Simulation summary

According to PBEsol on r2SCAN+rVV10 geometries, a shorted parallel-plate capacitor made of (0001)-oriented WZ Al0.67Sc0.33N and (111)-oriented, titanium-terminated TiN electrodes (8 cation planes thick, ordered alloy with zigzag chains of the rarer cation, rock-salt TiN strained to fit the film, abrupt single-domain model, with 1 N removed and 1 O added for each outermost cation at its top interface, polarized away from the top interface) (remark: not checked against measurements; the electrode is strained by up to 5.6%) has an out-of-plane electric field in the film (negative if it opposes the polarization) of 3.7 MV/cm.
At the PBEsol on r2SCAN+rVV10 geometries level, a short-circuited Rh(111)/Hf0.5Zr0.5O2(111)/Rh(111) capacitor with the film in the ferroelectric Pca2_1 phase (10-cation-layer film, cation-ordered, fcc Rh electrodes strained to the film's lattice, monodomain, sharp interfaces, polarization referenced to the cubic fluorite phase) (remark: not checked against measurements) shows an out-of-plane electric field in the film (negative if it opposes the polarization) of 0.3 MV/cm.
At the RPBE on r2SCAN+rVV10 geometries level, a polar Pca2_1 ZrO2(001) slab between the Ti faces of two TiN(111) electrodes shorted together (8 cation planes thick, rock-salt TiN strained to fit the film, abrupt single-domain model, polarization counted from cubic fluorite, with 1/2 N added for each outermost cation at its top interface, polarized away from the top interface) (remark: not checked against measurements; a band edge is near the Fermi level in r2SCAN+rVV10, so carriers may spill into the film) shows an out-of-plane electric field in the film (negative if it opposes the polarization) of -3.4 MV/cm.
According to RPBE on r2SCAN+rVV10 geometries, the Pt(001)/P4mm-PbTiO3(001)/Pt(001) junction in short circuit (17 cation monolayers, PbO terminal planes, fcc Pt electrodes at the film's in-plane lattice, atomically sharp monodomain model, top-interface terminating cations all swapped for Ba, P↑ (toward the top interface)) (remark: not checked against measurements; carriers spilled into the film in r2SCAN+rVV10, so barriers and fields reflect a pinned band edge, not the interface) has an out-of-plane electric field in the film (negative if it opposes the polarization) of -3.5 MV/cm.